{"formula": "ordered Fe₃Ga₀.₂Al₀.₈", "sg": "P4/mmm", "case": "Fe-site Os (Os_{Fe}) (site 3 of 6), 3.33% Os substitution", "xc": "BEEF-vdW", "average DOS within approximately ±0.4 eV of the Fermi level [states/eV per atom]": 0.642, "spin polarization near the Fermi level [%]": -38.44, "net spin magnetic moment per cell [μB]": 68.55, "highest spin magnetic moment among all atomic sites [μB]": 2.495}
{"formula": "YSi2", "sg": "P6/mmm", "case": "Zn substituting for Si, 1 in 16", "xc": "optB88-vdW", "average DOS within approximately ±0.4 eV of the Fermi level [states/eV per atom]": 0.493}
{"formula": "Ti₂In", "sg": "I4/mmm", "case": "Ti-site Zr (Zr_{Ti}), 1 out of 18", "xc": "AM05", "average DOS within approximately ±0.4 eV of the Fermi level [states/eV per atom]": 1.016}
{"formula": "Ta₂CrB₆", "sg": "P6/mmm", "case": "B-site C (C_{B}) (site 1 of 2), 1 out of 24", "xc": "hybrid DFT (HSE06)", "average DOS within approximately ±0.4 eV of the Fermi level [states/eV per atom]": 0.208, "spin polarization near the Fermi level [%]": -1.19, "net spin magnetic moment per cell [μB]": 10.5, "highest spin magnetic moment among all atomic sites [μB]": 2.826}
{"formula": "MgGa₆Al", "sg": "P4/mmm", "case": "Ga-site Sn (Sn_{Ga}) (next to 8 Ga and 4 Mg), 16.7% Sn substitution", "xc": "hybrid DFT (HSE06)", "average DOS within approximately ±0.4 eV of the Fermi level [states/eV per atom]": 0.349}
{"formula": "Hf₅C₄N", "sg": "C2/m", "case": "Hf-site Mo (Mo_{Hf}) (site 1 of 3), 1 out of 15", "xc": "SCAN+rVV10", "average DOS within approximately ±0.4 eV of the Fermi level [states/eV per atom]": 0.186}
{"formula": "FeCo₄Ga₃", "sg": "P4/mmm", "case": "Fe-site Os (Os_{Fe}), 1 out of 4", "xc": "DFT (PBEsol)", "average DOS within approximately ±0.4 eV of the Fermi level [states/eV per atom]": 0.669, "spin polarization near the Fermi level [%]": -8.86, "highest spin magnetic moment among all atomic sites [μB]": 2.778}
{"formula": "Rh₂CuAgAl₈", "sg": "P1̄", "case": "neutral interstitial O (Oᵢ), 24-atom supercell", "xc": "DFT (r2SCAN)", "average DOS within approximately ±0.4 eV of the Fermi level [states/eV per atom]": 0.245}
{"formula": "TiTa₂VSi₈", "sg": "C2", "case": "neutral vacancy on the Si sublattice (v_{Si}) (next to 2 Si, 2 Ti and 2 V), 36-atom supercell", "xc": "HISS", "average DOS within approximately ±0.4 eV of the Fermi level [states/eV per atom]": 0.271}
{"formula": "Ba₃Ta₂O₇", "sg": "I4/mmm", "case": "Ta-site Nb (Nb_{Ta}), 12.5% Nb substitution", "xc": "DFT (PBEsol)", "average DOS within approximately ±0.4 eV of the Fermi level [states/eV per atom]": 0.246}
{"formula": "Mg₄La₂PdAu", "sg": "Amm2", "case": "neutral vacancy on the Mg sublattice (V_{Mg}) (next to 2 Au, 5 La, 4 Mg and 1 Pd), 32-atom supercell", "xc": "DFT (r2SCAN)", "average DOS within approximately ±0.4 eV of the Fermi level [states/eV per atom]": 0.601}
{"formula": "Ta₂FeB₂", "sg": "P4/mbm", "case": "B-site C (C_{B}), 1 out of 12", "xc": "HSE12", "average DOS within approximately ±0.4 eV of the Fermi level [states/eV per atom]": 0.188, "spin polarization near the Fermi level [%]": -6.35, "net spin magnetic moment per cell [μB]": 14.17, "highest spin magnetic moment among all atomic sites [μB]": 2.874}